First-principles data

formula, symmetry, system, theory, remark, result
Mo(110)/m-HfO2(010)/Mo(110) stack with 5.6 extra O atoms per nm², -, Mo atom (bonded to 1 N at 1.90 Å and 10 Mo at 2.59 to 3.36 Å; bonded to the added N; in the electrode's outer plane) at N on O's site (1.7 Å into the monoclinic HfO2(010) from the electrode's outer plane) in a stack, PBEsol ΔSCF on r²SCAN geometries, atoms' shifts narrowly missed their lab check; one small model of the interface, "ΔBE (Mo 3d, same atom, with defect minus without) 0.06 eV; Mo 3d chemical shift due to initial-state effects, relative to the same atom in the defect-free system -0.03 eV; final-state contribution to the Mo 3d core-level shift relative to the same atom without the defect 0.09 eV"
molybdenite (MoS2), P63/mmc, "Cl_{S}-P_{S} associate, 2H polytype, at the measured lattice, charge 0, atom: Mo with 4 S at 2.39 to 2.40 Å, 1 P at 2.43 Å and 1 Cl at 2.46 Å, 2.4 Å from the defect", PBEsol ΔSCF on r²SCAN geometries, "such values missed their lab check, which had only other elements", Mo 3d BE shift vs. pristine crystal -0.08 eV
Mo(110)–amorphous Al2O3–Mo(110) junction with O added at an areal density of 6.2 nm⁻², -, Mo atom (bonded to 1 O at 2.07 Å and 8 Mo at 2.58 to 3.23 Å; 2.5 Å from the defect's centre; in the electrode's outer plane) at an O vacancy (1.2 Å outside the electrode's outer plane) in a stack, PBEsol ΔSCF on r²SCAN geometries, "atoms' shifts narrowly missed their lab check; one small model of the interface; the stack has a lower, rebuilt form", "ΔBE (Mo 3d, same atom, with defect minus without) -0.28 eV; Mo 3d chemical shift due to initial-state effects, relative to the same atom in the defect-free system -0.34 eV; final-state contribution to the Mo 3d core-level shift relative to the same atom without the defect 0.06 eV"